Calculated properties

formula; symmetry; system; theory; VBM depth below vacuum [eV]; observed
HgSe (mercury selenide); Pnma; 2D sheet, 1 layer; HSE06+D3; 5.59; HgSe (F-43m): ionisation energy 5.8 eV (photoelectric threshold)